ωB97M-V//ωB97X-D3(BJ) gives the dissociative attachment process e + AlOF2 → F⁻ + AlOF in the gas phase (remark: not checked against measurements) a 0 K thermochemical limit for the reaction of 1.64 eV.

r²SCAN with semicore states predicts that an O atom (bonded to 3 In and 1 Zn at 1.94 to 2.42 Å) in amorphous indium zinc oxide with an atomic In:Zn ratio of 2:1 (sample 1, generated by quenching, no defect introduced) (remark: such values missed their lab check; a learned potential made the glass) has a ¹⁷O quadrupolar coupling constant C_Q of -2.92 MHz.

RPBE predicts that Si_Sc-V_Sc pair in orthorhombic ScSi (Cmcm, no. 63) (remark: not checked against measurements; its lowest form is 2 × Sc vacancy plus Si interstitial) has a binding energy Eb (energy released on pairing) for 2 × Sc vacancy and Si interstitial of 2.52 eV.

r²SCAN + transition-state theory predicts that oxygen vacancy (V_O) in amorphous gallium zinc oxide with Ga:Zn = 5:1 (site average) (remark: a learned potential made the glass; not checked against measurements) has an order of magnitude (log10) of the per-second rate of the vacancy's lowest-barrier move at 100 °C, charge state +2 of 3.3, an order of magnitude (log10) of the per-second rate of the vacancy's lowest-barrier move at 250 °C, charge state +2 of 6.1 and an order of magnitude (log10) of the per-second rate of the vacancy's lowest-barrier move at 400 °C, charge state +2 of 7.7.

r²SCAN on HSE06 geometries predicts that the nitrogen interstitial in bixbyite In2O3 (charge +1, spin 1, about C1 symmetry, nucleus: O with 4 In at 2.16 to 2.26 Å, 2.78 Å from the atom with the most spin) has an e²qQ/h for ¹⁷O of 2.04 MHz and a site spin magnetisation (Voronoi-cell integration) of 0.045 electrons.

r²SCAN gives a Ga atom (bonded to 5 O at 1.88 to 2.11 Å) in amorphous multicomponent oxide with In, Ga and Zn cations in a mole ratio of 4:1:1 (sample 3, generated by quenching, no defect introduced) (remark: such values missed their lab check; a learned potential made the glass; the sign means little, as η is near 1) a C_Q(⁷¹Ga) of -6.3 MHz and a quadrupolar asymmetry parameter ηQ of 0.93.

r²SCAN gives Ge on Ta's site in B-Ta2O5 (C2/c) a no. of unpaired e⁻ (charge +1) of 0.0, a no. of unpaired e⁻ (charge 0) of 1, a no. of unpaired e⁻ (charge -1) of 0.0, a no. of unpaired e⁻ (charge -3) of 0.0 and a m_loc(Ge), q = 0, PAW-sphere projection of -0.01 μB.

r²SCAN gives the Ti-Ti pair (Ti on Mo's site) in Mo (Im-3m) (108-site supercell, 5.24 Å apart, on lattice sites 5.23 Å apart, sharing no host neighbours) a change in total relaxation volume on association of the two defects of 0.1 Å³, a maximum displacement d_max of the host atoms of 0.02 Å, a Ti Bader charge of 1.20 e, a shortest Ti-Mo interatomic distance of 2.74 Å and an offset Δr(Ti) from the lattice site of 0.00 Å.